Computed values

* GaAs (F-43m) with Ge on 1.56% of the As sites (3.4×10²⁰ cm⁻³), periodic array of neutral dopants, at the undoped r2SCAN lattice, no spin-orbit coupling: LAK on r2SCAN geometries (remark: the same calculation in HSE06 missed its lab check) shift of the absorption edge to higher energy 0.220 eV, hole Drude effective mass 0.428 m_e, ωp (unscreened) 1.05 eV
* R3m phase of InGaZnO₄ with zirconium impurities occupying 6.25% of the indium lattice sites (7.7×10²⁰ per cm³), crystal with separate Ga and Zn layers, neutral dopants in a periodic supercell, undoped r2SCAN lattice parameters, without SOC: LAK on r2SCAN geometries (remark: the same calculation in HSE06 missed its lab check) optical band gap widening of the undoped host with the same number of electrons in the rigid-band model 0.979 eV, rigid-band electron optical effective mass of the undoped host at equal carrier density 0.394 m_e, unscreened Drude plasma frequency of the pure host with equivalent rigid-band electron doping 1.64 eV
* silicon-doped InAs (F-43m) with a dopant concentration of 5.6×10²⁰ atoms/cm³ (3.12% of the indium replaced), ordered neutral dopants, r2SCAN+rVV10 lattice parameters of the pristine host, spin-orbit coupling neglected: LAK on r2SCAN geometries (remark: the same calculation in HSE06 missed its lab check) optical band gap widening of the undoped host with the same number of electrons in the rigid-band model 1.291 eV, rigid-band electron optical effective mass of the undoped host at equal carrier density 0.251 m_e, unscreened Drude plasma frequency of the pure host with equivalent rigid-band electron doping 1.75 eV
* sulfur-doped InP (F-43m) with a dopant concentration of 7.3×10²⁰ atoms/cm³ (3.7% of the phosphorus replaced), ordered neutral dopants, r2SCAN+rVV10 lattice parameters of the pristine host, spin-orbit coupling neglected: TASK on r2SCAN geometries (remark: the same calculation in HSE06 missed its lab check) optical band gap widening of the undoped host with the same number of electrons in the rigid-band model 0.842 eV, rigid-band electron optical effective mass of the undoped host at equal carrier density 0.289 m_e, unscreened Drude plasma frequency of the pure host with equivalent rigid-band electron doping 1.86 eV
* crystalline InGaZnO₄ (R3m) at a substitutional Ti doping level of 1.4×10²¹/cm³ (In-site fraction 11.1%), crystal with separate Ga and Zn layers, neutral dopants in a periodic supercell, undoped r2SCAN lattice parameters, without SOC: TASK on r2SCAN geometries (remark: the same calculation in HSE06 missed its lab check; dopant states pin the Fermi level, so the carrier count is an estimate) optical band gap widening of the undoped host with the same number of electrons in the rigid-band model 0.571 eV, rigid-band electron optical effective mass of the undoped host at equal carrier density 0.347 m_e, unscreened Drude plasma frequency of the pure host with equivalent rigid-band electron doping 1.14 eV
* crystalline germanium (Fd-3m) with 6.8×10²⁰ cm⁻³ of thallium impurities occupying 1.56% of the lattice sites, periodic dopants in the neutral charge state, undoped r2SCAN lattice vectors, spin-orbit effects omitted, bottom of the conduction band taken at L: HSE06 on r2SCAN geometries (remark: this method missed its lab check) shift of the absorption edge to higher energy 0.453 eV, hole Drude effective mass 0.290 m_e, ωp (unscreened) 1.80 eV
* Ge (Fd-3m) with P on 1.85% of the Ge sites (8.1×10²⁰ cm⁻³), periodic array of neutral dopants, at the undoped r2SCAN lattice, no spin-orbit coupling, conduction band edge taken at L: HSE06 on r2SCAN geometries (remark: this method missed its lab check; the sampled k-points may miss some valleys) absorption-edge upshift ΔE (undoped host + jellium, same electron concentration n) 0.474 eV, optical effective mass m*_opt of the dopant-free host with as many extra electrons and a uniform neutralizing background 0.175 m_e, Drude plasma frequency of the pristine host with the same electron concentration and a uniform compensating background 2.53 eV
* sulfur-doped InAs (F-43m) with a dopant concentration of 2.8×10²⁰ atoms/cm³ (1.56% of the arsenic replaced), ordered neutral dopants, r2SCAN+rVV10 lattice parameters of the pristine host, spin-orbit coupling neglected: r2SCAN (remark: the same calculation in HSE06 missed its lab check) optical band gap widening of the undoped host with the same number of electrons in the rigid-band model 1.291 eV, rigid-band electron optical effective mass of the undoped host at equal carrier density 0.233 m_e, unscreened Drude plasma frequency of the pure host with equivalent rigid-band electron doping 1.28 eV
* R3m phase of InGaZnO₄ with aluminum impurities occupying 6.25% of the zinc lattice sites (7.7×10²⁰ per cm³), crystal with separate Ga and Zn layers, neutral dopants in a periodic supercell, undoped r2SCAN lattice parameters, without SOC: r2SCAN (remark: the same calculation in HSE06 missed its lab check) optical band gap widening of the undoped host with the same number of electrons in the rigid-band model 1.005 eV, rigid-band electron optical effective mass of the undoped host at equal carrier density 0.391 m_e, unscreened Drude plasma frequency of the pure host with equivalent rigid-band electron doping 1.64 eV
* magnesium-doped GaAs (F-43m) with a dopant concentration of 6.9×10²⁰ atoms/cm³ (3.12% of the gallium replaced), periodic neutral impurities, r2SCAN lattice of the undoped host, spin-orbit coupling neglected: HSE06 on r2SCAN geometries (remark: this method missed its lab check) Burstein–Moss shift of the undoped host at the same hole concentration in the rigid-band approximation 0.437 eV, Drude effective mass for an equal density of holes in the rigid bands of the undoped host 0.403 m_e, ħω_p (unscreened, undoped host in the RBA, equal hole density) 1.53 eV
* heavily Te-doped GaN (P6₃mc) at a doping level of 6.1×10²⁰ cm⁻³ (1.39% of N replaced), periodic neutral impurities, r2SCAN lattice of the undoped host, spin-orbit coupling neglected: LAK on r2SCAN geometries (remark: the same calculation in HSE06 missed its lab check) optical band gap widening of the undoped host with the same number of electrons in the rigid-band model 1.049 eV, rigid-band electron optical effective mass of the undoped host at equal carrier density 0.373 m_e, unscreened Drude plasma frequency of the pure host with equivalent rigid-band electron doping 1.50 eV
* GaAs (F-43m) with Cd on 3.12% of the Ga sites (6.9×10²⁰ cm⁻³), periodic array of neutral dopants, at the undoped r2SCAN lattice, no spin-orbit coupling: r2SCAN (remark: the same calculation in HSE06 missed its lab check) shift of the absorption edge to higher energy 0.349 eV, hole Drude effective mass 0.418 m_e, ωp (unscreened) 1.50 eV
* GaAs (F-43m) with Ge on 6.25% of the As sites (1.4×10²¹ cm⁻³), periodic array of neutral dopants, at the undoped r2SCAN lattice, no spin-orbit coupling: r2SCAN (remark: the same calculation in HSE06 missed its lab check) shift of the absorption edge to higher energy 0.557 eV, hole Drude effective mass 0.422 m_e, ωp (unscreened) 2.12 eV
* crystalline germanium (Fd-3m) with 3.4×10²⁰ cm⁻³ of aluminum impurities occupying 0.781% of the lattice sites, periodic dopants in the neutral charge state, undoped r2SCAN lattice vectors, spin-orbit effects omitted, bottom of the conduction band taken at L: LAK on r2SCAN geometries (remark: the same calculation in HSE06 missed its lab check) Burstein–Moss shift of the undoped host at the same hole concentration in the rigid-band approximation 0.406 eV, Drude effective mass for an equal density of holes in the rigid bands of the undoped host 0.279 m_e, ħω_p (unscreened, undoped host in the RBA, equal hole density) 1.30 eV
* In₂O₃ (Ia-3) doped with tungsten to 9.5×10²⁰ cm⁻³ (3.12% of the indium sites), periodically repeated neutral dopants, site with 6 O neighbors and point symmetry 2, r2SCAN lattice constants of the pristine host, no SOC: HSE06 on r2SCAN geometries (remark: this method missed its lab check; another form is close in energy, and other methods may prefer it) optical band gap widening of the undoped host with the same number of electrons in the rigid-band model 1.213 eV, rigid-band electron optical effective mass of the undoped host at equal carrier density 0.375 m_e, unscreened Drude plasma frequency of the pure host with equivalent rigid-band electron doping 1.87 eV
* GaAs (space group F-43m) doped with Cd to 1.4×10²¹ cm⁻³ (6.25% substitution of Ga), periodic neutral impurities, r2SCAN lattice of the undoped host, spin-orbit coupling neglected: LAK on r2SCAN geometries (remark: the same calculation in HSE06 missed its lab check) shift of the absorption edge to higher energy 0.514 eV, hole Drude effective mass 0.474 m_e, ωp (unscreened) 2.00 eV
* Al-doped Ge (Fd-3m, 3.12 at.% substitutional Al, 1.4×10²¹ cm⁻³), periodic dopants in the neutral charge state, undoped r2SCAN lattice vectors, spin-orbit effects omitted, bottom of the conduction band taken at L: TASK on r2SCAN geometries (remark: the same calculation in HSE06 missed its lab check) Burstein–Moss shift of the undoped host at the same hole concentration in the rigid-band approximation 0.974 eV, Drude effective mass for an equal density of holes in the rigid bands of the undoped host 0.297 m_e, ħω_p (unscreened, undoped host in the RBA, equal hole density) 2.52 eV
* crystalline germanium (Fd-3m) with 8.1×10²⁰ cm⁻³ of tellurium impurities occupying 1.85% of the lattice sites, periodic dopants in the neutral charge state, undoped r2SCAN lattice vectors, spin-orbit effects omitted, bottom of the conduction band taken at L: LAK on r2SCAN geometries (remark: the same calculation in HSE06 missed its lab check; the sampled k-points may miss some valleys) absorption-edge upshift ΔE (undoped host + jellium, same electron concentration n) 0.513 eV, optical effective mass m*_opt of the dopant-free host with as many extra electrons and a uniform neutralizing background 0.225 m_e, Drude plasma frequency of the pristine host with the same electron concentration and a uniform compensating background 3.15 eV
* ZnO (hexagonal, P63mc) with 6.25% F occupancy on the O site (2.6×10²¹ cm⁻³), periodic neutral impurities, r2SCAN lattice of the undoped host, spin-orbit coupling neglected: LAK on r2SCAN geometries (remark: the same calculation in HSE06 missed its lab check) optical band gap widening of the undoped host with the same number of electrons in the rigid-band model 1.965 eV, rigid-band electron optical effective mass of the undoped host at equal carrier density 0.579 m_e, unscreened Drude plasma frequency of the pure host with equivalent rigid-band electron doping 2.51 eV
* crystalline germanium (Fd-3m) with 8.1×10²⁰ cm⁻³ of antimony impurities occupying 1.85% of the lattice sites, periodic dopants in the neutral charge state, undoped r2SCAN lattice vectors, spin-orbit effects omitted, bottom of the conduction band taken at L: HSE06 on r2SCAN geometries (remark: this method missed its lab check; the sampled k-points may miss some valleys) absorption-edge upshift ΔE (undoped host + jellium, same electron concentration n) 0.474 eV, optical effective mass m*_opt of the dopant-free host with as many extra electrons and a uniform neutralizing background 0.175 m_e, Drude plasma frequency of the pristine host with the same electron concentration and a uniform compensating background 2.53 eV
* crystalline InGaZnO₄ (R3m) at a substitutional Si doping level of 3.1×10²¹/cm³ (In-site fraction 25%), crystal with separate Ga and Zn layers, neutral dopants in a periodic supercell, undoped r2SCAN lattice parameters, without SOC: TASK on r2SCAN geometries (remark: the same calculation in HSE06 missed its lab check) optical band gap widening of the undoped host with the same number of electrons in the rigid-band model 1.906 eV, rigid-band electron optical effective mass of the undoped host at equal carrier density 0.655 m_e, unscreened Drude plasma frequency of the pure host with equivalent rigid-band electron doping 2.54 eV
* crystalline InGaZnO₄ (R3m) at a substitutional Al doping level of 3.1×10²¹/cm³ (Zn-site fraction 25%), crystal with separate Ga and Zn layers, neutral dopants in a periodic supercell, undoped r2SCAN lattice parameters, without SOC: HSE06 on r2SCAN geometries (remark: this method missed its lab check) optical band gap widening of the undoped host with the same number of electrons in the rigid-band model 2.012 eV, rigid-band electron optical effective mass of the undoped host at equal carrier density 0.637 m_e, unscreened Drude plasma frequency of the pure host with equivalent rigid-band electron doping 2.58 eV
* beryllium-doped GaAs (F-43m) with a dopant concentration of 6.9×10²⁰ atoms/cm³ (3.12% of the gallium replaced), periodic neutral impurities, r2SCAN lattice of the undoped host, spin-orbit coupling neglected: r2SCAN (remark: the same calculation in HSE06 missed its lab check) shift of the absorption edge to higher energy 0.444 eV, hole Drude effective mass 0.415 m_e, ωp (unscreened) 1.51 eV
* crystalline InGaZnO₄ (R3m) at a substitutional W doping level of 3.1×10²¹/cm³ (Ga-site fraction 25%), crystalline, Ga and Zn in distinct layers, ordered neutral dopants, lattice constants fixed at pristine r2SCAN values, dopant site symmetry m, SOC neglected: HSE06 on r2SCAN geometries (remark: this method missed its lab check; another form is close in energy, and other methods may prefer it; dopant states pin the Fermi level, so the carrier count is an estimate) optical band gap widening of the undoped host with the same number of electrons in the rigid-band model 0.653 eV, rigid-band electron optical effective mass of the undoped host at equal carrier density 0.332 m_e, unscreened Drude plasma frequency of the pure host with equivalent rigid-band electron doping 1.24 eV
* InP (space group F-43m) doped with Ge to 1.2×10²¹ cm⁻³ (6.25% substitution of P), ordered neutral dopants, r2SCAN+rVV10 lattice parameters of the pristine host, spin-orbit coupling neglected: HSE06 on r2SCAN geometries (remark: this method missed its lab check) shift of the absorption edge to higher energy 0.308 eV
* SnO₂ (P42/mnm) heavily doped with W to 1.1×10²¹ cm⁻³ (4.17% substitution of Sn), periodic neutral impurities, r2SCAN lattice of the undoped host, spin-orbit coupling neglected: TASK on r2SCAN geometries (remark: the same calculation in HSE06 missed its lab check; dopant states pin the Fermi level, so the carrier count is an estimate) optical band gap widening of the undoped host with the same number of electrons in the rigid-band model 0.876 eV, rigid-band electron optical effective mass of the undoped host at equal carrier density 0.349 m_e, unscreened Drude plasma frequency of the pure host with equivalent rigid-band electron doping 1.40 eV
* germanium-doped InP (F-43m) with a dopant concentration of 6.1×10²⁰ atoms/cm³ (3.12% of the phosphorus replaced), ordered neutral dopants, r2SCAN+rVV10 lattice parameters of the pristine host, spin-orbit coupling neglected: TASK on r2SCAN geometries (remark: the same calculation in HSE06 missed its lab check) Burstein–Moss shift of the undoped host at the same hole concentration in the rigid-band approximation 0.329 eV, Drude effective mass for an equal density of holes in the rigid bands of the undoped host 0.497 m_e, ħω_p (unscreened, undoped host in the RBA, equal hole density) 1.30 eV
* sulfur-doped GaAs (F-43m) with a dopant concentration of 6.9×10²⁰ atoms/cm³ (3.12% of the arsenic replaced), periodic neutral impurities, r2SCAN lattice of the undoped host, spin-orbit coupling neglected: HSE06 on r2SCAN geometries (remark: this method missed its lab check) optical band gap widening of the undoped host with the same number of electrons in the rigid-band model 0.795 eV, rigid-band electron optical effective mass of the undoped host at equal carrier density 0.196 m_e, unscreened Drude plasma frequency of the pure host with equivalent rigid-band electron doping 2.20 eV
* InAs (space group F-43m) doped with Se to 1.1×10²¹ cm⁻³ (6.25% substitution of As), ordered neutral dopants, r2SCAN+rVV10 lattice parameters of the pristine host, spin-orbit coupling neglected: LAK on r2SCAN geometries (remark: the same calculation in HSE06 missed its lab check; the sampled k-points may miss some valleys) absorption-edge upshift ΔE (undoped host + jellium, same electron concentration n) 1.411 eV, optical effective mass m*_opt of the dopant-free host with as many extra electrons and a uniform neutralizing background 0.270 m_e, Drude plasma frequency of the pristine host with the same electron concentration and a uniform compensating background 2.38 eV
* In-doped Ge (Fd-3m, 3.12 at.% substitutional In, 1.4×10²¹ cm⁻³), periodic dopants in the neutral charge state, undoped r2SCAN lattice vectors, spin-orbit effects omitted, bottom of the conduction band taken at L: r2SCAN (remark: the same calculation in HSE06 missed its lab check) shift of the absorption edge to higher energy 0.797 eV, hole Drude effective mass 0.317 m_e, ωp (unscreened) 2.44 eV
* InAs (space group F-43m) doped with Ge to 1.1×10²¹ cm⁻³ (6.25% substitution of In), ordered neutral dopants, r2SCAN+rVV10 lattice parameters of the pristine host, spin-orbit coupling neglected: r2SCAN (remark: the same calculation in HSE06 missed its lab check) optical band gap widening of the undoped host with the same number of electrons in the rigid-band model 1.569 eV, rigid-band electron optical effective mass of the undoped host at equal carrier density 0.256 m_e, unscreened Drude plasma frequency of the pure host with equivalent rigid-band electron doping 2.45 eV
* Ge (Fd-3m) with Bi on 1.56% of the Ge sites (6.8×10²⁰ cm⁻³), periodic array of neutral dopants, at the undoped r2SCAN lattice, no spin-orbit coupling, conduction band edge taken at L: HSE06 on r2SCAN geometries (remark: this method missed its lab check) optical band gap widening of the undoped host with the same number of electrons in the rigid-band model 0.461 eV, rigid-band electron optical effective mass of the undoped host at equal carrier density 0.167 m_e, unscreened Drude plasma frequency of the pure host with equivalent rigid-band electron doping 2.37 eV